First-principles data

BLYP predicts that zinc-blende magnesium telluride (at 1.5 gigapascals) has a computed band gap of 2.45 eV. When MgTe (zincblende, F-43m) at ambient pressure is measured, the band gap is 3.4 eV (direct, low temperature).

HSE gives MnSnS3 (P21/m) (spins alternating (010) planes) a computed band gap of 0.36 eV.

rev-vdW-DF2 gives Pb2SnS3 (Amm2, No. 38) (-0.5% uniaxial deformation along [001]) a computed band gap of 0.79 eV.

GGA-PBEsol gives UMo4C4 (I4/m, No. 87) a computed band gap of 0.00 eV.